Simulation summary

PBEsol ΔSCF on r²SCAN+rVV10 geometries predicts that a surface Si atom (bonded to 3 Si, and to Cu of the adsorbate; 0.1 Å below the adsorbate-free surface's top heavy atom) beside the adsorbed product of the step Si-H* + Cu(hfac)2 → Si-Cu(hfac)* + Hhfac on silicon (100) surface in the 2×1 reconstruction with one hydrogen atom bonded to each dimer atom (θ = 0.85 nm⁻²) (remark: its lab check passed, but had no case like this; the product may have lower forms) has a Si 2p3/2 binding energy (referenced to the vacuum level of the adsorbate-free surface, calibrated to one measured line) of 103.97 eV and a Si 2p3/2 chemical shift referenced to the substrate's own Si 2p3/2 line of -0.02 eV. RPBE ΔSCF on r²SCAN+rVV10 geometries gives a Si atom (bonded to 3 H and N) of intact adsorbed trisilylamine on TaN(100) (cubic, clean, distorted) (θ = 0.65 nm⁻²) (remark: its lab check passed, but had no case like this; the thin slab distorts; the surface is metastable, as it has a lower form; the slab is probably too thin, so it may be 0.4 eV off; at best metastable, as a reacted form is lower; a bond of the surface opens) a binding energy of the Si 2p3/2 photoemission line (zero at the Fermi level, calibrated using one measured line) of 101.57 eV. PBEsol ΔSCF on r²SCAN+rVV10 geometries gives a surface Si atom (bonded to 3 Co and 2 Si, and to Cl of the adsorbate; 0.1 Å below the adsorbate-free surface's top heavy atom; one of 2 alike) beside intact adsorbed SnCl4 on CoSi2(111) (bare, Si-Co-Si termination) (θ = 0.91 nm⁻²) (remark: its lab check passed, but had no case like this; partly dissociated, with a bond stretched by over 18%; at best metastable, as a reacted form is lower) a binding energy of the Si 2p3/2 photoemission line (zero at the Fermi level, calibrated using one measured line) of 99.52 eV and a Si 2p3/2 chemical shift referenced to the substrate's own Si 2p3/2 line of -0.05 eV. r²SCAN ΔSCF on r²SCAN+rVV10 geometries predicts that a Si atom (bonded to 3 H and N) of intact adsorbed trisilylamine on hydroxylated wurtzite ZnO(0001), with 5.6 bridging OH per nm² (coverage 0.92 per nm²) (remark: its lab check passed, but had no case like this; the slab has an unscreened polarization field; the slab's own field lowers the top's lines by roughly 0.2 eV against the substrate's; at best metastable, as a reacted form is lower; a bond of the surface opens) has a Si 2p3/2 binding energy (referenced to the vacuum level of the adsorbate-free surface, calibrated to one measured line) of 104.20 eV.